Computed values

When orthorhombic Ta<sub>3</sub>I<sub>7</sub> (Cmce) is calculated with rev-vdW-DF2, the D<sub>calc</sub> is 6.89 g cm⁻³ and the signed distance to the hull of all other phases (positive above) is -47 meV per atom. Measurements on it find a density of 6.85 g/cm³.
We ran r²SCAN on hexagonal La<sub>5</sub>Pb<sub>3</sub>I (P6<sub>3</sub>/mcm) and found that its magnetic moment per atom is 0.22 Bohr magnetons per atom.